| crystal | space group | system | functional | remark | average bond length change upon relaxation from the ideal cut [%] | greatest width of the nanowire between atomic centres [angstrom] |
|---|---|---|---|---|---|---|
| WC | P-6m2 | free-standing 1.49 nm diameter [10-10] nanowire, 84 atoms per repeat, as W42C42 | r2SCAN | magnetic here, unlike the bulk, perhaps spuriously | -1.6 | 14.0 |
| OsAl intermetallic | Pm-3m, cubic | isolated [100] wire in vacuum, 0.83 nm in diameter,, 12 atoms per repeat, as Al6Os6 | r2SCAN | magnetic here, unlike the bulk, perhaps spuriously | 0.2 | 7.1 |
| TiN | Fm-3m | free-standing 1.26 nm diameter [111] nanowire, 96 atoms per repeat, as Ti48N48 | r2SCAN | magnetic here, unlike the bulk, perhaps spuriously | -1.8 | 11.8 |
| Ni | Fm-3m | free-standing 0.73 nm diameter [100] nanowire, 14 atoms per repeat | PBEsol | - | -2.2 | 6.0 |
| Ni2Al3 intermetallic | P-3m1, trigonal | isolated [0001] wire in vacuum, 1.19 nm in diameter,, 40 atoms per repeat, as Al24Ni16 | r2SCAN | - | -0.9 | 11.3 |